Simulation summary

Formula  Case  Theory  Remark  Result
freestanding (101)-oriented tetragonal HfO2 (P42/nmc) thin film with a thickness of 6 cation layers  indexed on a 3.6 × 3.6 × 5.2 Å cell, 1×2 cell, bare, doped with 2 La for Hf and 1 O vacancy per 89 Å² cell, dopants in the second cation layer  r²SCAN+rVV10  this method missed its lab check; the doped film is only metastable; the doped film is only metastable with the dopants in the middle  segregation energy relative to the film center (negative if favorable) -0.643 eV per La
short-circuited SrVO3/PbTiO3/SrVO3 (001) capacitor with a tetragonal P4mm film and SrO-terminated electrodes  17 cation planes thick, ending in TiO2, cubic perovskite SrVO3 strained to fit the film, abrupt single-domain model  LDA on r²SCAN+rVV10 geometries  not checked against measurements; sensitive to spin; carriers spilled into the film in r2SCAN+rVV10, so barriers and fields reflect a pinned band edge, not the interface  E_z in the film (+z along the out-of-plane polarization) -3.5 MV/cm
amorphous phase of In-Ga-Zn-O with 1:3:2 cation stoichiometry  In atom (bonded to 5 O; 2.66 Å from the defect) at interstitial H (charge +1; as a hydroxyl; nearest metals Zn at 2.4 Å, Zn at 2.5 Å, Ga at 2.6 Å, Zn at 2.7 Å and In at 2.7 Å)  r²SCAN  such values missed their lab check, which had only other elements; a learned potential made the glass  ¹¹⁵In C_Q -271 MHz; EFG asymmetry parameter η 0.77
perovskite SrTiO3 with 2 Hf for Ti in 8 formula units  one quasi-random cell, stress-free  HSE06 on r²SCAN+rVV10 geometries  not checked against measurements  ΔE_f w.r.t. 0.75 SrTiO3 + 0.25 SrHfO3 (both perovskite) 56.6 meV per formula unit
a-TiO2 (4.1 OH/nm²)  reaction O-H* + hexyne → O-(hexyne·H)* (hexyne = 3-hexyne), 1.46 nm² cell, gas at 10 Pa  transition-state theory on ωB97M-V//r²SCAN+rVV10  r2SCAN+rVV10 missed its lab check on sticking probabilities; one patch of a glass that a learned potential made; the saddle may be that of another motion  activation energy of the reaction from the adsorbed state, from the local Arrhenius slope at 250 °C 1.18 eV; log10 k_fwd (k_fwd in s⁻¹, adsorbed reactant) at 250 °C 0.2; decadic logarithm of the reverse reaction rate constant, k in s⁻¹, at 250 °C 0.2; log10 of the forward rate per site in s⁻¹ at 250 °C, ignoring the reverse reaction -4.0
Si vacancy near the SiO2-covered polar faces of 4H-SiC  6.4 Å into the 4H-SiC from interface 2, the C face, (000-1), of 4H-SiC against SiO2, at a site bonded to 4 C  HISS  one site in one model; the defect moves or rebonds away from this site; a broken-symmetry spin state; the same calculation in HSE06 missed its lab check  effective correlation energy U for defect charge q = +1 0.97 eV; effective correlation energy U for defect charge q = 0 -0.37 eV; effective correlation energy U for defect charge q = -1 0.75 eV
monolayer MoS2, with one top S in 16 missing  etch step NF3(g) → F (on 2 Mo) + NF2 (near the surface, with no covalent bond to it) (NF3 breaking its N-F bond), 1.40 nm² cell  r²SCAN+rVV10  the path was followed in a higher electronic state; charges from the smooth valence density  total Bader charge of the gas-derived atoms in the adsorbed product state -0.74 e
zincblende GeSi  ordered model  r²SCAN  -  phonon f_max 12.5 THz; orientation-averaged slow shear wave velocity 3.68 km s⁻¹; fast S-wave velocity V_S1 averaged over propagation directions 4.11 km s⁻¹; compressional wave speed averaged over propagation directions 6.61 km s⁻¹